| compound | space group | theory | density [g/cm³] | mean distance to the nearest neighbour [Å] | lattice constant a [Å] | lattice constant c [Å] | mean distance from the Au site to its 4 nearest neighbours [Å] |
|---|---|---|---|---|---|---|---|
| AuIn3As2Te2 | P-4m2, No. 115 | r²SCAN | 6.354 | 2.686 | 4.423 | 12.64 | 2.723 |